DFT results

orthorhombic Bi2MoO6(110) covered by cubic YP(100) / r2SCAN+rVV10 / shortest distance across 2.26 Å / interface dipole -0.26 eV
hexagonal HfB2(11-20) on a triclinic CaGe2O5(100) substrate / r2SCAN+rVV10 with HSE06 band edges (remark: this method failed a lab check: a barrier's change between two metals on one substrate) / electron barrier 1.04 eV / hole barrier 3.63 eV
CaWO4(001) with a Co(0001) overlayer / r2SCAN+rVV10 (remark: this method failed a lab check: a work of adhesion's change between two substrates) / work of separation 0.86 J/m² / work of adhesion (at most twice the metal's surface energy) 0.86 J/m² / contact angle 132 degrees
largely disordered CaCd on amorphous Al2O3 with 2 O/nm² between them / r²SCAN (remark: a learned potential made the glass) / work function of the parted electrode 2.982 eV / unrelaxed work of separation 2.718 J/m²
tetragonal BaSrTi2O6(100) [perovskite (110)] covered by cubic InTe(110) / r2SCAN+rVV10 / shortest distance across 2.11 Å / interface dipole 0.62 eV
cubic GeTe(110)/monoclinic LiTa3O8(110) heterointerface / r2SCAN+rVV10 with HSE06 band edges / valence offset (film less substrate) 4.83 eV / conduction offset (film less substrate) 0.20 eV
ScAu deposited on c-BN(110) / r²SCAN / interface energy 2.34 J/m²
cubic Au(111) on a trigonal La2O3(0001) substrate / r2SCAN+rVV10 with HSE06 band edges (remark: this method failed a lab check: a barrier's change between two metals on one substrate) / electron barrier 2.95 eV / hole barrier 2.32 eV
Fm-3m NbC(100) on P63/mmc InGaO3(10-10) / r2SCAN+rVV10 (remark: this method failed a lab check: work of separation) / work of separation 1.29 J/m²
orthorhombic Ca2SnO4(010) covered by cubic RuAl(110) / r2SCAN+rVV10 (remark: this method failed a lab check: work of separation) / work of separation 2.42 J/m²
hexagonal Ti2AlC(0001) on a tetragonal BAsO4(100) substrate / r2SCAN+rVV10 with HSE06 band edges (remark: this method failed a lab check: a barrier's change between two metals on one substrate) / electron barrier 1.83 eV / hole barrier 4.91 eV
monoclinic MnPS3(001) covered by tetragonal AlInAs2(100) [zincblende (110)] / r2SCAN+rVV10 / work of separation 0.21 J/m² / shortest distance across 3.58 Å / interface dipole 0.12 eV
Pt_Ni substitutional defect at the interface between NiSi(100) and Si(111), 1.3 × 10¹⁴ atoms per square centimeter / r²SCAN (remark: an idealized interface; this method failed its lab check) / electron barrier 0.28 eV / hole barrier 0.49 eV
tetragonal TaP(001) on a cubic GeTe(100) substrate / r2SCAN+rVV10 with HSE06 band edges (remark: this method failed a lab check: a barrier's change between two metals on one substrate) / electron barrier 0.22 eV / hole barrier 0.07 eV
HfNi2Si2 deposited on β-Ga2O3(100) / r2SCAN with HSE06 band edges (remark: this method failed its lab check) / electron barrier 0.10 eV / hole barrier 4.08 eV
Sn in place of Ge or Si at the interface of Ge on Si(001), 0.84×10¹⁴ per cm² / r²SCAN / segregation energy (from the interior of Si) -0.04 eV / segregation energy (from the interior of Ge) -0.01 eV / shift of the band offsets (Ge less Si) -0.01 eV